Formula & Case & Theory & Remark & C_Q(¹⁷O) [MHz] \\
\hline
amorphous InGaZnO4 & O atom (bonded to 1 Ga and 3 Zn; 3.22 Å from the defect) at interstitial H (charge +1; as a hydroxyl; nearest metals Ga at 2.3 Å, Zn at 2.4 Å, Zn at 2.6 Å, In at 2.8 Å and In at 2.8 Å) & HSE06 on r2SCAN geometries & such values missed their lab check; a learned potential made the glass; includes a lasting rearrangement of the glass & -3.98 \\